Relaxed structures from a DFT study of C on Sb's site at the Al core of the 30° Shockley partial in AlSb (F-43m)

They can include metastable forms and reference structures, such as a clean host or a free molecule. Learned potentials proposed many of the starting structures, and made any amorphous part.

The defect in the dipole's cell (Al288CSb287, net moment 1 μB), relaxed in r2SCAN:
576
Lattice="23.3494 -21.4254 1.0394 22.1577 21.4254 -0.9375 0 0 17.4789" pbc="T T T"
Sb 13.611 10.254 -0.402
Al 16.153 11.139 -0.266
Al 31.306 11.121 -0.331
Sb 18.734 6.687 -0.212
Sb 26.321 6.666 -0.174
Al 28.839 7.547 -0.226
Al 21.266 7.564 -0.176
Sb 21.232 10.239 -0.193
Sb 28.797 10.219 -0.24
Al 23.759 11.121 -0.186
Sb 16.18 13.824 -0.242
Al 18.721 14.705 -0.162
Al 26.276 14.684 -0.182
Sb 23.89 3.106 -0.088
Al 18.809 4.014 -0.138
Al 26.409 3.994 -0.112
Sb 23.756 13.798 -0.15
Sb 18.783 17.383 -0.073
Sb 26.297 17.36 -0.099
Al 24.011 0.434 0.044
Al 16.576 0.457 0.048
Al 21.324 18.285 -0.042
Sb 14.12 -0.489 0.136
Al 34.154 3.879 0.16
Al 14.144 -3.173 0.299
Al 29.289 -3.106 0.26
Sb 31.91 -7.55 0.421
Sb 34.448 -3.892 0.406
Al 11.688 -6.873 0.5
Al 34.44 -6.603 0.525
Sb 11.714 -4.242 0.507
Sb 9.141 -7.646 0.639
Al 6.644 -3.159 0.77
Al 36.969 -2.985 0.893
Sb 6.692 -0.464 0.931
Al 4.241 0.481 1.043
Sb 44.885 -0.46 1.163
Al 42.386 0.457 1.222
Sb 37.133 -0.279 1.311
Sb 4.596 3.14 1.318
Al 7.168 4.009 1.393
Sb 7.233 6.691 1.495
Al 37.013 3.928 1.687
Sb 37.541 6.61 1.659
Al 9.786 7.55 1.701
Sb 12.44 3.073 1.826
Al 32.618 7.61 1.793
Sb 32.575 10.269 1.832
Al 12.343 11.177 1.758
C 35.096 3.305 1.853
Sb 14.912 6.685 1.868
Sb 30.116 6.672 1.94
Sb 17.429 10.253 1.933
Sb 10.435 -0.673 1.996
Al 14.971 4.006 1.953
Al 30.178 3.989 2.011
Sb 22.533 6.672 2.018
Al 17.45 7.573 1.96
Al 25.056 7.554 2.009
Sb 25.018 10.228 1.995
Al 19.965 11.132 1.99
Al 27.538 11.109 1.952
Sb 19.977 13.81 2.025
Sb 27.524 13.781 1.986
Al 22.507 14.698 2.046
Sb 20.087 3.117 2.071
Sb 27.668 3.108 2.079
Al 22.614 3.999 2.085
Sb 22.555 17.375 2.137
Al 25.081 18.279 2.114
Sb 25.31 -0.461 2.224
Sb 32.93 -0.293 2.193
Al 20.246 0.448 2.246
Al 27.819 0.439 2.187
Al 35.104 1.341 2.218
Sb 17.737 -0.449 2.293
Al 12.82 0.446 2.253
Sb 20.372 -18.291 2.39
Al 22.897 -17.387 2.355
Sb 22.984 -14.711 2.44
Al 22.981 -6.7 2.449
Sb 22.93 -4.023 2.377
Al 17.881 -3.123 2.405
Al 25.453 -3.132 2.382
Al 17.895 -13.882 2.505
Al 25.513 -13.817 2.451
Sb 17.943 -11.193 2.533
Sb 25.551 -11.136 2.482
Al 20.461 -10.28 2.484
Al 28.085 -10.24 2.53
Sb 20.46 -7.598 2.466
Sb 28.096 -7.554 2.501
Sb 15.38 -4.033 2.499
Sb 30.626 -3.939 2.484
Al 33.169 -2.981 2.542
Al 15.423 -6.709 2.55
Al 30.633 -6.637 2.58
Al 10.4 -3.289 2.619
Sb 33.164 -11.176 2.689
Al 12.938 -10.291 2.675
Sb 12.924 -7.628 2.711
Sb 35.714 -7.548 2.736
Al 7.88 -6.771 2.84
Sb 7.888 -4.103 2.904
Al 38.256 -6.668 2.958
Sb 38.302 -3.976 3.032
Al 8.158 0.453 3.002
Al 40.872 -3.129 3.154
Sb 3.069 -0.462 3.236
Al 0.574 0.458 3.297
Sb 41.106 -0.458 3.375
Al 38.619 0.463 3.448
Al 34.142 4.012 3.509
Sb 8.495 3.081 3.562
Sb 38.668 3.145 3.674
Al 36.356 7.603 3.834
Al 11.076 3.911 3.943
Sb 11.073 6.617 3.916
Sb 33.872 6.671 3.914
Al 13.609 7.556 4.029
Sb 13.61 10.253 3.97
Al 31.32 11.121 4.036
Sb 31.578 3.162 4.117
Al 28.847 7.56 4.12
Sb 28.804 10.233 4.126
Al 16.148 11.152 4.101
Sb 16.163 13.843 4.122
Sb 16.261 3.114 4.18
Al 18.799 4.003 4.237
Sb 18.727 6.679 4.16
Sb 26.33 6.671 4.19
Al 21.261 7.561 4.197
Sb 21.233 10.238 4.177
Al 23.761 11.123 4.184
Sb 23.768 13.801 4.219
Al 18.71 14.707 4.21
Al 26.291 14.691 4.188
Al 31.52 0.492 4.319
Sb 23.89 3.11 4.281
Al 26.405 3.998 4.256
Sb 18.76 17.385 4.304
Sb 26.34 17.372 4.268
Al 21.298 18.285 4.332
Sb 21.545 -0.453 4.42
Sb 29.045 -0.448 4.408
Al 16.412 0.449 4.446
Al 24.05 0.44 4.401
Sb 24.142 -18.289 4.534
Al 19.051 -17.393 4.549
Al 26.684 -17.387 4.55
Sb 26.771 -14.71 4.639
Al 21.711 -13.827 4.628
Sb 24.262 -7.579 4.641
Sb 19.154 -4.022 4.585
Sb 26.746 -4.014 4.587
Al 21.665 -3.125 4.552
Al 29.274 -3.109 4.629
Sb 13.881 -0.47 4.563
Sb 19.189 -14.721 4.669
Al 29.312 -13.824 4.708
Sb 21.741 -11.149 4.663
Sb 29.355 -11.139 4.728
Al 16.715 -10.267 4.725
Al 24.267 -10.256 4.661
Sb 16.699 -7.594 4.717
Al 19.208 -6.696 4.651
Al 26.792 -6.69 4.669
Al 14.101 -3.142 4.674
Sb 14.212 -11.168 4.825
Al 31.895 -10.249 4.847
Sb 31.915 -7.551 4.789
Sb 34.485 -3.912 4.783
Al 11.629 -6.701 4.878
Al 34.448 -6.619 4.889
Sb 11.592 -4.002 4.892
Sb 9.136 -7.633 5.013
Al 6.71 -3.166 5.137
Al 37.051 -3.106 5.242
Sb 6.969 -0.48 5.243
Al 35.065 0.802 5.343
Al 4.437 0.45 5.374
Sb 37.363 -0.458 5.62
Sb 44.789 -0.456 5.551
Al 42.284 0.456 5.619
Sb 4.626 3.124 5.677
Al 7.185 4 5.743
Sb 7.242 6.684 5.851
Sb 35.082 3.347 5.986
Al 37.613 4.078 5.955
Sb 37.618 6.744 6.012
Al 9.79 7.549 6.063
Al 32.627 7.533 6.142
Al 12.341 11.176 6.129
Sb 12.4 3.048 6.221
Sb 14.9 6.667 6.243
Sb 32.591 10.212 6.184
Al 14.95 3.982 6.334
Al 30.237 4.014 6.295
Sb 30.108 6.679 6.299
Al 17.44 7.565 6.329
Sb 17.424 10.247 6.296
Al 27.539 11.101 6.323
Sb 20.093 3.117 6.44
Sb 27.713 3.116 6.422
Sb 22.538 6.672 6.387
Al 25.061 7.552 6.375
Sb 25.018 10.225 6.366
Al 19.963 11.127 6.358
Sb 19.978 13.805 6.389
Sb 27.52 13.773 6.363
Al 22.509 14.696 6.41
Sb 32.924 -0.385 6.466
Al 22.618 3.999 6.456
Sb 22.561 17.374 6.492
Al 25.087 18.283 6.468
Sb 17.766 -0.456 6.595
Sb 25.293 -0.455 6.612
Al 20.267 0.447 6.579
Al 27.795 0.446 6.583
Sb 20.309 -18.289 6.731
Al 22.853 -17.392 6.714
Sb 22.967 -14.716 6.807
Al 25.498 -13.819 6.82
Sb 25.54 -11.141 6.85
Sb 20.472 -7.574 6.841
Al 22.992 -6.687 6.822
Sb 15.382 -4.044 6.839
Sb 22.935 -4.013 6.751
Sb 30.595 -3.982 6.847
Al 17.882 -3.129 6.758
Al 25.457 -3.125 6.754
Al 12.667 0.427 6.807
Al 17.964 -13.803 6.872
Sb 17.976 -11.132 6.906
Al 28.075 -10.252 6.901
Al 20.491 -10.248 6.856
Sb 28.082 -7.57 6.869
Al 15.427 -6.72 6.903
Al 30.618 -6.668 6.949
Al 33.13 -3.042 6.89
Al 12.939 -10.306 7.006
Sb 12.926 -7.642 7.004
Sb 33.163 -11.178 7.055
Sb 35.709 -7.551 7.113
Al 7.876 -6.782 7.223
Al 10.375 -3.285 7.196
Sb 7.866 -4.119 7.314
Al 38.254 -6.684 7.351
Sb 38.297 -4 7.456
Al 40.857 -3.128 7.541
Sb 3.107 -0.455 7.525
Al 0.604 0.458 7.606
Al 7.998 0.479 7.559
Sb 10.369 -0.666 7.811
Sb 40.998 -0.448 7.791
Al 38.482 0.492 7.923
Sb 8.453 3.11 7.955
Sb 38.758 3.152 8.149
Al 36.374 7.613 8.225
Al 11.05 3.925 8.326
Al 33.877 4.065 8.319
Sb 11.061 6.626 8.289
Sb 33.865 6.727 8.349
Sb 13.609 10.252 8.339
Al 13.602 7.557 8.4
Al 31.323 11.086 8.39
Sb 16.286 3.115 8.549
Sb 31.408 3.141 8.531
Sb 18.735 6.689 8.529
Al 28.848 7.543 8.501
Sb 21.233 10.239 8.549
Sb 28.805 10.214 8.495
Al 16.152 11.137 8.472
Sb 16.177 13.821 8.496
Al 31.614 0.485 8.646
Sb 23.908 3.109 8.646
Al 18.814 4.015 8.607
Al 26.434 3.992 8.612
Sb 26.33 6.663 8.56
Al 21.269 7.564 8.567
Al 23.762 11.119 8.556
Sb 23.755 13.796 8.591
Al 18.719 14.703 8.576
Al 26.277 14.681 8.56
Sb 26.296 17.358 8.642
Sb 18.783 17.38 8.665
Al 21.322 18.284 8.695
Sb 21.503 -0.449 8.8
Sb 29.11 -0.449 8.753
Al 24.018 0.437 8.781
Al 16.578 0.457 8.79
Sb 24.137 -18.289 8.881
Al 26.683 -17.393 8.899
Al 21.654 -3.121 8.922
Sb 14.121 -0.491 8.877
Al 19.121 -17.395 8.97
Sb 19.199 -14.716 9.045
Sb 26.771 -14.716 8.997
Al 21.718 -13.823 9.005
Sb 21.75 -11.146 9.036
Al 24.273 -10.255 9.034
Sb 24.266 -7.578 9.012
Al 19.198 -6.687 9.024
Al 26.794 -6.69 9.039
Sb 19.139 -4.012 8.957
Sb 26.747 -4.014 8.956
Al 14.145 -3.175 9.039
Al 29.275 -3.115 8.997
Al 29.315 -13.839 9.07
Sb 29.353 -11.152 9.095
Al 16.71 -10.255 9.1
Sb 16.684 -7.581 9.092
Sb 14.195 -11.141 9.197
Al 31.892 -10.258 9.216
Sb 31.908 -7.561 9.161
Al 11.69 -6.879 9.239
Sb 11.715 -4.246 9.247
Sb 34.461 -3.907 9.157
Al 34.439 -6.613 9.262
Sb 9.15 -7.674 9.372
Al 6.644 -3.164 9.514
Al 37.019 -3.056 9.644
Sb 6.69 -0.467 9.672
Al 4.239 0.48 9.779
Sb 44.868 -0.459 9.891
Al 42.362 0.451 9.948
Sb 37.166 -0.396 10.09
Sb 4.583 3.14 10.056
Al 7.158 4.008 10.132
Sb 7.228 6.689 10.234
Al 37.564 4.084 10.376
Sb 37.618 6.744 10.401
Al 9.781 7.547 10.44
Al 12.339 11.174 10.499
Sb 12.439 3.072 10.566
Sb 35.058 3.275 10.57
Sb 14.911 6.685 10.608
Al 32.606 7.591 10.561
Sb 32.582 10.253 10.576
Sb 10.433 -0.676 10.738
Al 14.97 4.006 10.694
Sb 30.109 6.672 10.685
Al 17.449 7.575 10.7
Sb 25.026 10.222 10.736
Sb 17.427 10.255 10.674
Al 19.964 11.133 10.73
Al 27.548 11.1 10.693
Sb 27.529 13.773 10.725
Sb 20.105 3.119 10.812
Sb 27.681 3.105 10.818
Al 22.639 3.997 10.829
Al 30.188 4 10.759
Sb 22.543 6.671 10.759
Al 25.069 7.547 10.751
Sb 19.974 13.811 10.766
Al 22.504 14.699 10.786
Sb 32.752 -0.448 10.884
Al 27.827 0.434 10.932
Sb 22.552 17.376 10.877
Al 25.077 18.279 10.853
Sb 25.315 -0.458 10.964
Sb 17.743 -0.447 11.034
Al 12.819 0.444 10.994
Al 20.254 0.449 10.988
Sb 20.376 -18.297 11.132
Al 22.898 -17.394 11.094
Sb 22.933 -4.014 11.115
Al 17.884 -3.122 11.144
Al 25.455 -3.128 11.121
Sb 22.978 -14.718 11.179
Al 17.968 -13.806 11.248
Al 25.507 -13.827 11.19
Sb 25.54 -11.149 11.222
Al 20.491 -10.249 11.224
Sb 20.472 -7.575 11.205
Sb 28.07 -7.584 11.24
Al 22.991 -6.688 11.188
Sb 15.383 -4.033 11.239
Sb 30.566 -4.011 11.222
Sb 17.976 -11.135 11.273
Al 28.073 -10.263 11.269
Al 15.424 -6.709 11.291
Al 30.602 -6.688 11.321
Al 33.09 -3.074 11.275
Sb 33.16 -11.181 11.429
Al 12.944 -10.299 11.418
Al 10.401 -3.293 11.358
Al 35.056 0.745 11.392
Sb 12.926 -7.634 11.451
Sb 35.711 -7.553 11.479
Al 7.89 -6.793 11.579
Sb 7.891 -4.12 11.642
Al 38.26 -6.695 11.713
Al 8.155 0.452 11.74
Sb 38.318 -4.017 11.8
Al 40.88 -3.139 11.9
Sb 3.063 -0.462 11.97
Al 0.566 0.459 12.028
Sb 41.138 -0.471 12.124
Al 38.644 0.41 12.221
Sb 8.492 3.081 12.3
Sb 38.779 3.103 12.511
Al 36.373 7.599 12.618
Al 11.073 3.911 12.681
Sb 11.07 6.617 12.656
Sb 13.608 10.254 12.711
Sb 33.845 6.781 12.76
Al 13.607 7.557 12.769
Al 16.147 11.148 12.849
Al 31.334 11.094 12.799
Sb 16.265 3.114 12.918
Sb 31.448 3.099 12.94
Al 33.901 4.14 12.86
Sb 18.73 6.679 12.898
Sb 26.341 6.664 12.938
Al 21.264 7.56 12.934
Al 28.858 7.552 12.884
Sb 21.235 10.237 12.915
Sb 28.811 10.224 12.873
Al 23.764 11.122 12.921
Sb 16.165 13.836 12.88
Al 26.292 14.69 12.925
Sb 23.921 3.111 13.031
Al 18.804 4.003 12.974
Al 26.446 3.991 13.021
Sb 23.768 13.801 12.956
Al 18.709 14.705 12.954
Sb 26.34 17.371 13.005
Al 24.064 0.44 13.148
Al 31.53 0.409 13.097
Sb 18.761 17.382 13.053
Al 21.298 18.285 13.075
Sb 29.031 -0.464 13.163
Sb 21.555 -0.449 13.163
Al 16.413 0.449 13.185
Sb 24.129 -18.289 13.285
Al 19.121 -17.401 13.342
Al 26.674 -17.391 13.294
Sb 19.158 -4.017 13.326
Sb 26.731 -4.025 13.329
Al 21.669 -3.122 13.294
Sb 13.882 -0.472 13.303
Sb 19.203 -14.721 13.417
Sb 26.767 -14.714 13.381
Al 21.719 -13.825 13.375
Al 29.308 -13.828 13.449
Sb 21.745 -11.147 13.406
Al 24.269 -10.258 13.404
Sb 24.257 -7.582 13.383
Al 19.212 -6.691 13.394
Al 26.785 -6.699 13.411
Al 14.101 -3.144 13.414
Al 29.255 -3.125 13.371
Sb 29.352 -11.144 13.469
Al 16.72 -10.259 13.472
Sb 16.701 -7.588 13.46
Sb 31.913 -7.558 13.529
Sb 34.481 -3.904 13.519
Sb 14.217 -11.169 13.573
Al 31.893 -10.253 13.588
Al 11.63 -6.707 13.619
Al 34.446 -6.609 13.628
Sb 11.593 -4.007 13.631
Sb 9.143 -7.654 13.758
Al 6.711 -3.17 13.87
Al 37.062 -3.089 13.988
Sb 6.966 -0.482 13.978
Al 35.128 0.769 14.019
Al 4.434 0.45 14.111
Sb 44.807 -0.457 14.293
Sb 37.432 -0.468 14.434
Al 42.311 0.459 14.364
Sb 4.626 3.124 14.416
Al 7.185 4.001 14.482
Sb 7.242 6.685 14.592
Al 37.577 4.053 14.736
Sb 37.617 6.724 14.784
Al 9.79 7.551 14.804
Al 12.34 11.183 14.87
Sb 12.4 3.048 14.957
Sb 14.9 6.666 14.981
Al 32.632 7.536 15.011
Sb 17.426 10.243 15.039
Sb 32.59 10.216 14.98
Sb 35.096 3.228 15.078
Al 14.949 3.981 15.07
Sb 22.538 6.671 15.125
Sb 30.114 6.67 15.069
Al 17.441 7.562 15.068
Al 25.061 7.551 15.116
Sb 25.018 10.225 15.104
Al 19.964 11.126 15.097
Al 27.538 11.102 15.064
Sb 19.98 13.804 15.13
Sb 27.519 13.773 15.1
Al 22.51 14.697 15.149
Sb 32.973 -0.383 15.241
Sb 20.095 3.117 15.176
Sb 27.734 3.112 15.22
Al 22.62 3.998 15.193
Al 30.265 4.002 15.157
Sb 22.563 17.375 15.233
Al 25.089 18.283 15.207
Sb 17.767 -0.456 15.335
Al 20.268 0.447 15.318
Al 27.811 0.44 15.347
Sb 25.303 -0.455 15.365
Sb 20.318 -18.289 15.543
Al 22.857 -17.392 15.485
Sb 22.935 -4.013 15.495
Al 17.883 -3.129 15.499
Al 25.458 -3.126 15.5
Al 12.666 0.427 15.545
Sb 22.968 -14.717 15.556
Al 17.958 -13.812 15.617
Al 25.498 -13.82 15.565
Sb 17.975 -11.139 15.65
Sb 25.539 -11.142 15.593
Al 20.489 -10.251 15.597
Al 28.074 -10.254 15.642
Sb 20.471 -7.576 15.583
Sb 28.079 -7.573 15.61
Al 15.427 -6.72 15.647
Al 22.991 -6.688 15.564
Sb 15.382 -4.044 15.58
Sb 30.587 -3.989 15.583
Al 33.112 -3.031 15.619
Sb 12.926 -7.643 15.747
Al 30.614 -6.671 15.686
Sb 33.164 -11.175 15.798
Al 12.938 -10.307 15.757
Sb 35.708 -7.542 15.854
Al 10.375 -3.285 15.933
Al 7.875 -6.78 15.957
Sb 7.866 -4.117 16.049
Al 38.25 -6.669 16.103
Sb 38.286 -3.979 16.215
Al 40.853 -3.119 16.285
Sb 3.114 -0.455 16.267
Al 7.997 0.479 16.295
Al 0.613 0.46 16.351
Sb 10.368 -0.666 16.548
Sb 41.055 -0.445 16.547
Al 38.566 0.52 16.663
Sb 8.456 3.11 16.692
Sb 38.641 3.176 16.995
Sb 11.063 6.627 17.028
Al 36.348 7.603 16.994
Al 11.052 3.926 17.064
Al 13.604 7.558 17.138
Sb 33.9 6.583 17.164
Sb 16.282 3.115 17.285
Al 31.658 0.498 17.411
Sb 31.559 3.155 17.366
Sb 21.498 -0.453 17.541
Sb 29.146 -0.442 17.515
Sb 24.155 -18.289 17.636
Al 26.696 -17.39 17.645
Sb 26.777 -14.712 17.74
Sb 19.137 -4.017 17.698
Sb 26.757 -4.009 17.701
Al 21.65 -3.125 17.664
Al 19.032 -17.397 17.757
Sb 19.187 -14.725 17.792
Al 21.708 -13.828 17.75
Al 29.319 -13.834 17.812
Sb 21.745 -11.15 17.778
Sb 29.357 -11.146 17.836
Al 16.703 -10.266 17.843
Al 24.27 -10.255 17.777
Sb 16.682 -7.591 17.834
Sb 24.268 -7.577 17.754
Al 19.194 -6.693 17.766
Al 26.798 -6.685 17.781
Sb 14.191 -11.151 17.942
Al 31.895 -10.25 17.958
